Crystal & Space group & System & Method & Remark & Result \\
\hline
IrNiGe$_{2}$Si$_{2}$ & No. 166 & Bi replacing Ge (BiGe), substitution level 1/8 & DFT (r2SCAN) & - & ΔE$_{sub}$ 1.73 eV \\
(010) InAl$_{4}$As$_{3}$Sb$_{2}$ surface & No. 44 & 8.4 Å slab & PBEsol+D3 & - & electron affinity 4.04 eV \\
(010) AgCuNiSn surface & No. 40 & 13.4 Å slab & WC & - & DOS near E$_{F}$ (about ±0.2 eV) 0.504 states/eV per atom \\
(11-20) YbHgSn surface & No. 186 & 9.6 Å slab & hybrid DFT (HSE06) & - & calculated electronic band gap 0.00 eV \\
V$_{4}$CrMn & No. 123 & - & PBEsol+DMFT & - & largest paramagnetic-state d-shell local moment at long times 0.210 μB; max. d-shell μ$_{inst}$ 1.929 μB; quasi-particle mass in units of the bare band mass 1.253 \\
Mo4S4Se3Te & P1 & P substituting for S (site 1 of 4), 1 in 8 & r²SCAN+D3(BJ)-ATM & - & ΔE$_{sub}$ 1.53 eV \\
YSc$_{2}$GaN$_{4}$ & No. 6 & neutral antisite Y on the Ga sublattice (YGa), relative to the pure elements, supercell of 32 atoms & DFT (LDA) & doubtful: it includes the strain energy of another functional's geometry & E$_{form}$ -3.17 eV \\
ScTiGe & No. 129 & - & DFT-PBEsol & - & V/N 18.0 Å3/atom \\
(010) BaSr$_{2}$FeO$_{5}$ surface & No. 71 & 11.7 Å slab & hybrid DFT (HSE06) & doubtful & work function φ 4.44 eV \\
ScGaAl & - & (001)-cut slab, thickness ≈ 8 Å, indices referred to the ordered cell & DFT (LDA) & - & work function φ 3.22 eV \\
Cr23C6 & Fm-3m & Zr substituting for Cr (12-fold site), 1 in 23 & DFT (r2SCAN) & - & lattice parameter a 10.58 Å; mean dopant–neighbour distance over the 12 closest atoms 2.655 Å; ΔV$_{atom}$/V$_{atom}$ 2.766 % \\
(101) Y$_{5}$RhPd$_{4}$ surface & No. 123 & 13.5 Å slab & hybrid DFT (HSE06) & - & work function φ 3.39 eV \\